Simulation summary

compound & case & method & remark & average F–Sn ICOHP of added F bonded to 1 Sn [eV] & average covalent bond order ICOBI between F and Sn for newly added F bonded to 1 Sn \\
\hline
initially bare rutile-phase SnO$_{2}$(110) with O replaced by F (2 F per O) at an areal density of 7.0 O nm⁻² & 1.29 nm² cell & r2SCAN+rVV10 & a rebuilt layer, which a real surface needn't reach; from a provisional projection; sensitive to the slab's thickness & -6.26 & 0.63 \\